When the gas-phase dissociative ionization e⁻ + RuMeCl2 → RuMeCl⁺ + Cl + 2 e⁻ is calculated with r²SCAN-D4//ωB97X-D3(BJ) (remark: not checked against measurements), the thermochemical threshold E_th(0 K) is 11.87 eV.
When dissociative electron attachment to gas-phase N2H2 giving N2H⁻ (a weakly bound complex of fragments) + H (parent molecule: diazene) is calculated with PBE0-D3(BJ)//ωB97X-D3(BJ) (remark: not checked against measurements), the thermochemical threshold E_th(0 K) is 1.78 eV.